The reaction [CH3S]* + MoCl5 → Cl* + [CH3S]MoCl4 at a full inhibitor layer of methanethiol (bound by MeSH → CH3S* + ½ H2; 6.2 per nm²) on bare TiN(100) surface (supercell area 1.78 nm², p_gas = 10 Pa) was studied in transition-state theory on rev-vdW-DF2//r2SCAN+rVV10 (remark: not checked against measurements; from a constrained structure, not a true saddle; its electronic state is in doubt; the adsorbed precursor is ionized, so this holds only at about one per cell; with estimated vibrations), where its log10[k(400 °C)/s⁻¹] for the adsorbed precursor state reacting equals 3.3.

The reaction [C5H7O2]* + RuCp2 → C5H5* + [C5H7O2]Ru(C5H5) (RuCp2 = bis(cyclopentadienyl)ruthenium) at a full inhibitor layer of acetylacetone (enol) (bound by Hacac + NH2* → C5H7O2* + NH3; 3.4 per nm²) on non-crystalline Si3N4 with 4.3 surface NH2 and 4.3 surface NH per square nanometer (supercell area 1.16 nm², p_gas = 10 Pa) was studied in transition-state theory on HSE06-D3(BJ)//r2SCAN+rVV10 (remark: not checked against measurements; from a constrained structure, not a true saddle; its edge-sharing tetrahedra may be unusually reactive; one patch of a glass that a learned potential made; the slab has a lower form; with estimated vibrations), where its log10[k(250 °C)/s⁻¹] for the adsorbed precursor state reacting equals -59.8.

The reaction [C2H5O]* + HfCl4 → Cl* + [C2H5O]HfCl3 at a full inhibitor layer of ethanol (bound by EtOH + OH* → C2H5O* + H2O; 5.4 per nm²), less one molecule per cell, on amorphous Al2O3 with 7.2 OH per nm² (1.11 nm² cell, gas at 10 Pa) was studied in transition-state theory on ωB97M-V//r2SCAN+rVV10 (remark: not checked against measurements; from a constrained structure, not a true saddle; one patch of a glass that a learned potential made; the products lie above the transition state; the slab has a lower form; with estimated vibrations), where its log10[k(250 °C)/s⁻¹] for the adsorbed precursor state reacting equals 2.5.

The reaction [C2H5S]* + HfCp(NMe2)3 → NMe2* + [C2H5S]Hf(C5H5)(NMe2)2 (HfCp(NMe2)3 = (cyclopentadienyl)tris(dimethylamido)hafnium) at a full inhibitor layer of ethanethiol (bound by EtSH → C2H5S* + ½ H2; 6.1 per nm²), less one molecule per cell, on clean copper (111) surface (supercell area 1.48 nm², p_gas = 10 Pa) was studied in transition-state theory on rev-vdW-DF2//r2SCAN+rVV10 (remark: not checked against measurements; from a constrained structure, not a true saddle; with estimated vibrations), where its log10[k(250 °C)/s⁻¹] for the adsorbed precursor state reacting equals -13.1.

Within transition-state theory on optB88-vdW//r2SCAN+rVV10, the reaction AsH3 → AsH2* + H* (opening one of the surface's Si-O bonds) on a-SiO2 in the dried state (surface concentration of free OH: 1.4/nm²) with Si sites that are strained and exposed (supercell area 1.45 nm², p_gas = 10 Pa) (remark: r2SCAN+rVV10 missed its lab check on sticking probabilities; one patch of a glass that a learned potential made; the slab has a lower form; with estimated vibrations) is found to have a log10[k(250 °C)/s⁻¹] for the adsorbed precursor state reacting of 1.4.

The reaction [CH2O]* + HfCp2Me2 → Me* + [CH2O]Hf(C5H5)2Me* (HfCp2Me2 = bis(cyclopentadienyl)dimethylhafnium) at a full inhibitor layer of trimethoxy(propyl)silane (bound by Si(nPr)(OMe)3 → SiC5H13O2* + CH2O* + ½ H2; 2.0 per nm²) on clean tungsten (110) surface (supercell area 1.48 nm², p_gas = 10 Pa) was studied in transition-state theory on optB88-vdW//r2SCAN+rVV10 (remark: not checked against measurements; an unconfirmed saddle; with estimated vibrations), where its log10[k(250 °C)/s⁻¹] for the adsorbed precursor state reacting equals -4.3.

The reaction Ru(EtCp)(NC4H4) → Ru(EtCp)* + NC4H4* (Ru(EtCp)(NC4H4) = (ethylcyclopentadienyl)(pyrrolyl)ruthenium) at a full inhibitor layer of acetylacetone (enol) (bound by Hacac → C5H7O2* + ½ H2; 2.5 per nm²) on clean ruthenium (0001) surface (supercell area 1.57 nm², p_gas = 10 Pa) was studied in transition-state theory on optB88-vdW//r2SCAN+rVV10 (remark: not checked against measurements; an unconfirmed saddle; the inhibitors move aside, over an unknown barrier; the top may be a constrained point on the way into the layer; with estimated vibrations), where its log10[k(250 °C)/s⁻¹] for the adsorbed precursor state reacting equals -5.7.

The reaction O-H* + HfCp(OMe)3 → O-Hf(OMe)3* + CpH (HfCp(OMe)3 = (cyclopentadienyl)trimethoxohafnium) at a full inhibitor layer of bis(dimethylamino)dimethylsilane (bound by SiMe2(NMe2)2 + H* → SiC4H12N* + C2H7N; 1.7 per nm²) on amorphous HfO2 with 6.7 OH per 100 Å² of surface (supercell area 1.19 nm², p_gas = 10 Pa) was studied in transition-state theory on optB88-vdW//r2SCAN+rVV10 (remark: not checked against measurements; one patch of a glass that a learned potential made; with estimated vibrations), where its log10[k(250 °C)/s⁻¹] for the adsorbed precursor state reacting equals -3.2.

The reaction OctPO3H2 → C8H18O3P* + H* (by O-H scission; OctPO3H2 = octylphosphonic acid) on bare Mo(110) (1.54 nm² cell, gas at 10 Pa) was studied in transition-state theory on rev-vdW-DF2//r2SCAN+rVV10 (remark: this method missed its lab check on sticking probabilities; crowded by its periodic images), where its log10[k(250 °C)/s⁻¹] for the adsorbed precursor state reacting equals 12.9, its log10 of the backward rate constant (s⁻¹) at 250 °C equals -3.0 and its base-10 logarithm of the reactive sticking coefficient, 250 °C equals 0.0.

The reaction O-H* + Ru(tmm)(CO)3 → O-Ru(CO)3(tmm·H)* (Ru(tmm)(CO)3 = tricarbonyl(trimethylenemethane)ruthenium) at a full inhibitor layer of aniline (bound by aniline + OH* → C6H6N* + H2O; 3.8 per nm²), less one molecule per cell, on model ruthenium native oxide, disordered RuO2 on Ru(0001), OH density 3.8 per nm² (supercell area 1.57 nm², p_gas = 10 Pa) was studied in transition-state theory on rev-vdW-DF2//r2SCAN+rVV10 (remark: not checked against measurements; its electronic state is in doubt; one patch of a glass that a learned potential made; with estimated vibrations), where its log10[k(250 °C)/s⁻¹] for the adsorbed precursor state reacting equals -1.1.

Within transition-state theory on HSE06-D3(BJ)//r2SCAN+rVV10, the reaction O-[C3H9Si]* + Hf(NMe2)4 → O-Hf(NMe2)3* + [C3H9Si]NMe2 (Hf(NMe2)4 = tetrakis(dimethylamido)hafnium) at a full inhibitor layer of (dimethylamino)trimethylsilane (bound by SiMe3(NMe2) + H* → SiC3H9* + C2H7N; 2.7 per nm²) on amorphous MoO3 slab with a surface OH density of 4.1 per nm², modeling the native oxide on molybdenum (supercell area 1.46 nm², p_gas = 10 Pa) (remark: not checked against measurements; a structure isn't fully relaxed; from a constrained structure, not a true saddle; one patch of a glass that a learned potential made; with estimated vibrations) is found to have a log10[k(250 °C)/s⁻¹] for the adsorbed precursor state reacting of -12.9.

Within transition-state theory on optB88-vdW//r2SCAN+rVV10, the reaction Ru(tmm)(CO)3 → Ru(tmm)(CO)2* + CO (Ru(tmm)(CO)3 = tricarbonyl(trimethylenemethane)ruthenium) at a full inhibitor layer of butanethiol (bound by BuSH + OH* → C4H9S* + H2O; 2.7 per nm²), less one molecule per cell, on amorphous TiO2 with 4.1 OH per 100 Å² of surface (supercell area 1.46 nm², p_gas = 10 Pa) (remark: not checked against measurements; from a constrained structure, not a true saddle; one patch of a glass that a learned potential made; with estimated vibrations) is found to have a log10[k(250 °C)/s⁻¹] for the adsorbed precursor state reacting of -3.4.